Computed values

At the DFT-PBEsol level, the (11-20) surface of Sn2STe in R-3m (4.3 Å film) shows a surface energy per unit area of 0.22 J/m².